DFT results

| Formula | Case | Method | Remark | ⁷¹Ga C_Q [MHz] | Electric-field-gradient (EFG) asymmetry η |
|---|---|---|---|---|---|
| amorphous InGaZnO4 | Ga atom (bonded to 5 O; 3.04 Å from the defect) at an O vacancy holding one H (charge -1; as H on metal; the missing O was bonded to 1 In, 1 Ga and 1 Zn; nearest metals In at 1.5 Å, Ga at 1.6 Å, Ga at 2.6 Å, Ga at 3.5 Å and Ga at 3.6 Å) | r2SCAN | such values missed their lab check; a learned potential made the glass; the structure isn't a minimum in HSE06; metals trap two of the electrons, and in HSE06 such forms are almost never as stable as charge +1 | 9.6 | 0.65 |